DFT results

RPBE//rev-vdW-DF2 run on CH3CH(CH3)OH adsorbed on Ru(0001) precovered with 1.3 dmbd per nm², 1.59 nm² cell, dmbd: 2,3-dimethylbutadiene (remark: the same calculation in rev-vdW-DF2 missed its lab check on clean surfaces; the clean surface's cell may differ in width) finished: change in adsorption energy relative to the clean surface (positive = weaker binding) = 0.16 eV
r²SCAN + one-dimensional multiphonon theory with HSE06 coupling run on hexagonal La2O3 (P-3m1), Co on La's site, net spin 3 μB at charge -1 and 2 μB at charge -2, in a metastable form at charge -1 (remark: it has rearranged away from the named sites; a real capture probably passes through an excited state; such values missed their lab check badly, and real capture can be far faster) finished: direct multiphonon electron capture cross-section at room temperature, charge state -1 = 6.3e-18 cm²
one-shot HSE06 on r²SCAN+rVV10 orbitals and geometries run on Pca2_1 HfO2 (111) slab in vacuum (5 cation layers), polar axis c, with 3 HCl taken up on each face per 45 Å² cell (remark: not checked against measurements; sensitive to the arrangement of H; the k-mesh can miss a band edge) finished: electron affinity χ of the positively poled surface, referenced to the bulk conduction band minimum = 1.42 eV
r²SCAN+rVV10 run on free-standing (010) nanosheet of β-Ga2O3 (C2/m) containing 10 layers of cations, indexed on a 12.2 × 3.0 × 5.8 Å cell, with 2 H2O taken up on each face per 69 Å² cell (remark: not checked against measurements; sensitive to the arrangement of H) finished: effective coordination number (ECoN) of cation layer 7 from the higher-vacuum-level surface = 4.9, effective coordination number (ECoN) of cation layer 8 from the higher-vacuum-level surface = 4.8, effective coordination number (ECoN) of cation layer 9 from the higher-vacuum-level surface = 4.9, effective coordination number (ECoN) of cation layer 10 from the higher-vacuum-level surface = 3.9
ωB97X-D3(BJ) run on gaseous LaH(OEt)2⁺, doublet, rearranged, cation of: diethoxohydridolanthanum finished: closest La-H distance = 3.197 angstrom, closest La-O distance = 2.076 angstrom
ωB97M-V//r²SCAN+rVV10 run on β-phase ZrF4(100) with a single added ZrF4 unit, reaction Zr* + 4 F* + 3 HBr(g) → ZrFBr3(g) + 3 HF(g) at the added Zr atom (originally bonded to 6 F), 1.54 nm² cell (remark: r2SCAN+rVV10 missed its lab check on which materials etch) finished: overall energy of reaction per atom etched = 2.69 eV
r²SCAN+rVV10 run on Ca/Zr co-substituted Al0.75Sc0.25N in the layered hexagonal phase, kept flat, with cation-site fractions of 8.33% and 8.33%, respectively, stress-free, one quasi-random Al28Sc12Zr4Ca4N48 cell finished: average effective coordination number of Ca = 4.9, average bond length of Ca = 2.272 angstrom, average effective coordination number of N = 4.3, average bond length of N = 2.035 angstrom
HSE06 run on V_O near the orthorhombic HfO2(100)/amorphous SiO2 interface, 5.0 Å into the amorphous SiO2 from interface 1, total charge 0, reaction: Si-Si + H2O → Si-OH + H-Si (remark: one path at one site in one model; may include a change elsewhere in the stack; the products have a lower arrangement; not checked against measurements) finished: formation energy of the final state from the neutral site and gas-phase H2O = -1.21 eV